Compound	Symmetry	System	Method	Remark	ε⊥ (normal to the (0001) plane) [%]
1T-RhTe2	P-3m1	(0001)-plane biaxial strain: +1.2%	PBEsol	-	-1.294
Mg2LaNi9	R-3m	(0001)-plane biaxial strain: -1%	PBEsol	-	0.636
Cd2TiSnO6	R3	(0001)-plane biaxial strain: +1%	r2SCAN	-	-1.055
Zr2CN	R-3m	(0001)-plane biaxial strain: +1.5%	PBEsol	-	-0.963
TaMoS2Se2	P-6m2	(0001)-plane biaxial strain: -3%	PBE+D3(BJ)	-	0.956
TiS2	P-3m1	(0001)-plane biaxial strain: -3%	PBE+D3(BJ)	-	1.240
CuNbO3	R-3c	+2% biaxial strain in the (0001) plane	PBE	doubtful	-2.305
VPt2Se4Te2	P-3m1	(0001)-plane biaxial strain: -2%	PBE+D3(BJ)	-	3.760
Hf3ZrMoWN6	R3	-1.2% biaxial strain in the (0001) plane	r2SCAN	-	0.659
CoNi3	R-3m	-1.5% biaxial strain in the (0001) plane	PBEsol	-	0.824
Ta2Nb3N5	P-6m2	(0001)-plane biaxial strain: -0.75%	PBE	-	0.267
Ge5Si3C2	R3m	-3% biaxial strain in the (0001) plane	PBEsol	-	1.813
bazirite (BaZrSi3O9)	-	(0001)-plane biaxial strain: -4.5%	PBE	-	3.944
Ta3NbV2N6	P321	+0.8% biaxial strain in the (0001) plane	PBEsol	-	-0.355
W3MoSe8	P-6m2	-2% biaxial strain in the (0001) plane	PBE+D3(BJ)	-	0.810
TaNbN2	P-6m2	(0001)-plane biaxial strain: -2.4%	PBEsol	-	0.951
Ge2SbScTe5	P3m1	+1.2% biaxial strain in the (0001) plane	rVV10	-	-0.931
Ta4VC5	R-3m	+2% biaxial strain in the (0001) plane	PBE	-	-1.512
Hf3TiNb2N6	P-3m1	(0001)-plane biaxial strain: -0.75%	r2SCAN	-	0.645
Mg2AsCl	P3m1	(0001)-plane biaxial strain: -2.4%	PBEsol	-	1.287
Hg2AsF	P-6m2	(0001)-plane biaxial strain: +0.75%	PBE	-	-0.315
TaMoS4	P-6m2	-1.2% biaxial strain in the (0001) plane	PBE+D3(BJ)	-	0.317
W2SSeTe2	P3m1	(0001)-plane biaxial strain: -1.5%	r²SCAN+D3(BJ)	-	0.634
CdMn4S5	R-3m	(0001)-plane biaxial strain: +1.5%	PBEsol	-	-1.311